- SiH₃SiH₂ on CoSi(100) (Co/Si termination) precovered by 1,4-diisopropyl-1,4-diazabutadiene at 0.6 per nm², 1.56 nm² cell, iPr-dad: 1,4-diisopropyl-1,4-diazabutadiene: rev-vdW-DF2 (remark: this method missed its lab check on clean surfaces) E_form using SiH₄ gas and H₂ gas as references -2.63 eV
- amorphous 1:3:2 indium-gallium-zinc oxide, O atom (bonded to 3 Ga at 1.85 to 1.89 Å), defect-free, quenched sample 6: DFT (r2SCAN) (remark: such values missed their lab check; a learned potential made the glass) ¹⁷O NMR quadrupolar coupling parameter C_Q 6.02 MHz, electric-field-gradient (EFG) asymmetry η 0.10
- amorphous 1:3:6 indium-gallium-zinc oxide, O atom (bonded to 1 In, 1 Ga and 2 Zn; 2.71 Å from the defect) at interstitial H (charge -1; as H on metal; nearest metals Zn at 1.7 Å, Ga at 1.9 Å, Ga at 2.8 Å, In at 2.8 Å and Zn at 2.9 Å): HSE06 on r2SCAN geometries (remark: such values missed their lab check; a learned potential made the glass; usually not the lowest form at this charge; the sign means little, as η is near 1) ¹⁷O NMR quadrupolar coupling parameter C_Q -2.55 MHz
- m-ZrO₂, Nb_Zr–V_O complex, charge -1, spin 1, on the O site with 4 Zr at a mean 2.21 Å, about C1 symmetry, nucleus: O with 3 Zr at 2.14 to 2.23 Å and 1 Nb at 2.25 Å, 2.25 Å from the atom with the most spin: PBEsol on HSE06 geometries a_iso(¹⁷O) 1.80 MHz, ¹⁷O anisotropic hfi parameter (A∥ − a)/2 1.24 MHz, C_Q(¹⁷O) -1.26 MHz, integrated spin magnetization in the atom's Voronoi volume 0.061 electrons
- hexafluoroacetylacetone (enol) adsorbed on bare wurtzite ZnO(10-10), coverage 0.75 per nm², reacted: split into C5HO2F6 (on Zn) and H (on O), 1 O-H bond opened: rev-vdW-DF2//r2SCAN+rVV10 (remark: not checked against measurements; other products may be lower) ΔE_ads, reactive, from the gas phase (exothermic < 0) -2.18 eV
- TaB₂ (space group P6/mmm, hexagonal), point defect Ca_Ta: DFT (r2SCAN) (remark: not checked against measurements; the ideal crystal is unstable in this method) Ca impurity formation energy, referenced to bulk Ca and bulk Ta 0.29 eV
- gaseous GaMe2(iBu), name: isobutyldimethylgallium: G0W0@ωB97X-D3(BJ)//ωB97X-D3(BJ) ionization energy of occupied level 1, counted from the highest, degenerate levels grouped 9.2 eV
- monoclinic Ga₂O₃, point defect Re_Ga, charge +3, spin 1/2, on the Ga site with 6 O at a mean 2.00 Å, about Cs symmetry, nucleus: Re with 6 O at 1.86 to 2.02 Å, part of the defect and with the most spin: DD-PBE0 on HSE06 geometries integrated spin magnetization in the atom's Voronoi volume 0.748 electrons
- TiB₂ (space group P6/mmm, hexagonal), Re impurity, rich limits set by the pure elements or spontaneous vacancies, ignoring other compounds: DFT (r2SCAN) (remark: this method missed its lab check; may not be converged with the cell's size; this route is in doubt) equilibrium activation energy for diffusion by the Ti vacancy mechanism, relative to its most stable site (Ti-rich limit) 11.39 eV, equilibrium E_a for Ti-vacancy-assisted diffusion from the ground-state site, B-rich 8.02 eV
- R-stacked bilayer MoS₂ sliding from the AbA BcB to the AbA CaC configuration, at +2% biaxial strain, sites lettered from the bottom, anions in capitals: rev-vdW-DF2 (remark: not checked against measurements) maximum lateral force per unit area during interlayer sliding 530 MPa
- N_O near the a-SiO₂/a-InGaZnO₄ interface, 6.5 Å into the amorphous InGaZnO4 from interface 1, at a site bonded to 1 Ga + 1 In + 1 Zn: hybrid DFT (HSE06) (remark: one site in one model; this method missed its lab check) isotropic part of the 14N hyperfine tensor at the atom with the largest spin, charge state 0 28.5 MHz
- reaction Ru(cymene)(chd)* → Ru(cymene)* + chd* on Ru(0001) precovered with 5.7 NH per nm², 1.59 nm² cell, chd: 1,3-cyclohexadiene, cymene: p-cymene: optB88-vdW//rev-vdW-DF2 (remark: the same calculation in rev-vdW-DF2 missed its lab check on clean surfaces' barriers; the barrier may be too high, as the path starts above the reactants' lowest state) E_a from the adsorbed reactant 2.59 eV, apparent activation barrier, referenced to the gas-phase reactant 1.20 eV
- gaseous CCl2I2, name: dichlorodiiodomethane: G0W0@ωB97X-D3(BJ)//ωB97X-D3(BJ) (remark: not checked against measurements) ionization energy of occupied level 11, counted from the highest, degenerate levels grouped 22.0 eV, ionization energy of occupied level 12, counted from the highest, degenerate levels grouped 23.1 eV, ionization energy of occupied level 13, counted from the highest, degenerate levels grouped 25.9 eV, ionization energy of occupied level 14, counted from the highest, degenerate levels grouped 28.3 eV
- Ti_i in amorphous Si₃N₄, Fermi level at mid-gap: HSE06 on r2SCAN geometries (remark: not checked against measurements; a learned potential made the glass; no lower charge was tried; the guest binds to a flaw of the glass in some cells) minimum-energy charge state q 1 e
- gaseous MoS2, name: molybdenum disulfide: binary-encounter-Bethe (BEB) theory on G0W0 levels//ωB97X-D3(BJ) (remark: not checked against measurements) Maxwellian electron-impact ionization rate coefficient at T_e = 2 eV 9e-16 m³/s, Maxwellian electron-impact ionization rate coefficient at T_e = 3 eV 5.9e-15 m³/s, Maxwellian electron-impact ionization rate coefficient at T_e = 5 eV 3.1e-14 m³/s, Maxwellian electron-impact ionization rate coefficient at T_e = 10 eV 1.3e-13 m³/s
- amorphous In-Ga-Zn oxide (In:Ga:Zn = 3:2:1), O atom (bonded to 1 In, 2 Ga and 1 Zn at 1.91 to 2.30 Å), defect-free, quenched sample 5: HSE06 on r2SCAN geometries (remark: such values missed their lab check; a learned potential made the glass; the sign means little, as η is near 1) ¹⁷O NMR quadrupolar coupling parameter C_Q -3.70 MHz